compound, space group, functional, result
monoclinic La4IrSe2S, P2/m, r2SCAN+rVV10, field gradient Vzz (Ir) -45.4 ×10²¹ V/m²; field gradient's asymmetry (Ir) 0.16; quadrupole coupling size (Ir) 895 MHz; highest NQR line (Ir) 449 MHz
orthorhombic Pd8AuAl2, Immm, r²SCAN, field gradient Vzz (Au) 2.94 ×10²¹ V/m²; field gradient's asymmetry (Au) 0.88; quadrupole coupling size (Au) 38.9 MHz; highest NQR line (Au) 21.9 MHz